Formula & Symmetry & Case & Functional & 589 nm reflectivity [%] & Index of refraction at 589 nm & k (589 nm) & Index of refraction at 193 nm & k (193 nm) \\
\hline
Ni₂SbSn & P6̄m2 & (112̄0) in-plane biaxial strain of +2.25% & r2SCAN meta-GGA & 54.05 & 2.511 & 3.087 & 1.099 & 2.129 \\